crystal, space group, theory, remark, result
RuCuO5, "I4/mmm, #139", r²SCAN+rVV10, -, calculated lowest direct bandgap 0.47 eV
InGa3O6, C2/c, r²SCAN, -, D_calc 6.14 g/cm3; energy relative to competing phases 6 meV/atom; energy of cohesion 4.82 eV/atom
Al2MgSe4, "R-3m, #166", r²SCAN+rVV10, -, shear modulus G 20 GPa; Young's modulus E 51 GPa
MoNbZrN5, "Pnma, #62", r²SCAN, -, ΔEf -0.99 eV/atom
Ca4HfSi4O14·5H2O, P1, r²SCAN+rVV10, -, bulk modulus 87 GPa
ZnMgTe2, "I-42d, #122", r²SCAN, -, D_calc 4.60 g/cm3; energy relative to competing phases 14 meV/atom; energy of cohesion 2.73 eV/atom
Mn6SiO8, I-4, r²SCAN+U, -, ΔEf -2.05 eV/atom
AlNi6Si, "Fm-3m, #225", r²SCAN, -, ΔEf -0.42 eV/atom
CuLa3O5, "P3m1, #156", r²SCAN, -, cell volume per atom 17.3 Å³ per atom
GeMo2N4, "R3m, #160", r²SCAN, -, cell volume per atom 11.0 Å³ per atom
MnAlBO5, Pnma, r²SCAN+U, -, net magnetic moment μ 0.38 Bohr magnetons per atom
SiP2O7, "P63/m, #176", r²SCAN, -, net magnetic moment μ 0.00 Bohr magnetons per atom
IrRuZr2B4, "Pmn21, #31", r²SCAN, -, D_calc 9.34 g/cm3; energy relative to competing phases 82 meV/atom; energy of cohesion 6.99 eV/atom; N(EF) 0.35 per eV per atom
ZnScO, I4/mmm, r²SCAN, -, net magnetic moment μ 0.00 Bohr magnetons per atom
Mo6Fe11O32, "P-42m, #111", r²SCAN+U, the magnetic order is undecided, net magnetic moment μ 0.24 Bohr magnetons per atom
Mn3SrO4, "Pnma, #62", r²SCAN+U, -, largest site-resolved magnetic moment 4.23 μB; magnetization 0.00 T; magnetic energy difference ΔE = E_other − EFM (lowest-energy other order) -64 meV per magnetic atom